Compound & Symmetry & Theory & Magnetization M [μ_B/atom] & experimental value \\
\hline
FeNi$_{3}$ & I4/mmm & PBEsol & 1.1 & Fe0.25Ni0.75 (Pm-3m): saturation moment per atom 1.22 μB (single crystal, 300 K, atomically ordered, volume magnetization) \\